Calculated properties

Within LDA on r2SCAN+rVV10 geometries, the short-circuited RuO2(101)/wz-AlN(0001)/RuO2(101) heterostructure with each electrode terminated by its O plane (8 cation planes thick, rutile RuO2 strained to fit the film, single domain, polarized from bottom to top, with one N moved from the film's outermost layer into the electrode at the top interface, one per 50 Å², neutral cell) (remark: not checked against measurements; an electrode reconstructed) is found to have an E(N moved into electrode) − E(N on its original site) of 6.21 eV.
the Mo(110)/wz-Al0.67Sc0.33N(0001)/Mo(110) heterostructure under short-circuit conditions (8 cation planes thick, ordered alloy with zigzag chains of the rarer cation, bcc Mo strained to fit the film, abrupt single-domain model, polarized from bottom to top, with one N moved from the film's outermost layer into the electrode at the top interface, one per 83 Å², neutral cell) was studied in PBEsol on r2SCAN+rVV10 geometries (remark: not checked against measurements), where its E(N moved into electrode) − E(N on its original site) equals 1.52 eV.